Computed values

When GaBPAs [R3m, rhombohedral] (+2.4% biaxial strain in the (0001) plane) is calculated with BEEF-vdW, the atomic volume is 18.2 Å^3/atom. We ran r2SCAN on MnFe$_3$PdNi$_3$ [Imm2, orthorhombic] and found that its atomic volume is 12.1 Å^3/atom. We ran PBEsol on NaCl-type chromium monocarbide and found that its elastic-constant Debye temperature T$_D$ is 764.3 K. When Sr2CuPd3P4 [P-4m2] is calculated with LDA, the near-Fermi-level density of states (DOS, window half-width ≈ 0.2 eV) is 0.359 states/eV per atom. We ran r2SCAN on LiAg$_3$HfTe$_4$ [P-43m, cubic] and found that its directionally averaged hole effective mass (harmonic mean) is 0.469 m_e, its VRH shear modulus G is 11.73 GPa, its VRH-averaged elastic modulus E is 31.02 GPa, its elastic stiffness c11 is 46.33 GPa and its elastic stiffness c12 is 20.45 GPa. We ran r2SCAN on Cu$_3$AuSn$_6$ [R-3m, rhombohedral] and found that its ρ is 8.498 g cm⁻³, its ⟨d$_{NN}$⟩ is 2.723 Å, its unit cell dimension a is 4.400 Å, its unit-cell parameter c is 38.45 Å and its average Cu-site bond length (8 nearest neighbors) is 2.757 Å. When LuNb$_2$Al$_4$ [I4/mmm, tetragonal] is calculated with r2SCAN, the near-Fermi-level density of states (DOS, window half-width ≈ 0.2 eV) is 0.424 states/eV per atom, the VRH shear modulus G is 83.39 GPa, the VRH-averaged elastic modulus E is 203.9 GPa, the elastic stiffness c11 is 214.3 GPa, the elastic stiffness c12 is 94.71 GPa and the elastic stiffness c13 is 67.50 GPa. We ran PBEsol on Ti6W5Co [Immm] and found that its near-Fermi-level density of states (DOS, window half-width ≈ 0.4 eV) is 1.193 states/eV per atom.